Simulation summary

crystal, case, theory, shortest bond length Ir-Ir [Å], longest bond length Ir-Ir [Å], bond length Ir-Ta (to the adsorbate) [Å]
bare (111)-oriented iridium surface, "surface Ir atom (bonded to 9 Ir, and to Ta of the adsorbate; 0.1 Å above the adsorbate-free surface's top heavy atom) beside intact adsorbed TaF5, coverage 0.98 per nm²", r2SCAN+rVV10, 2.69, 2.75, 2.72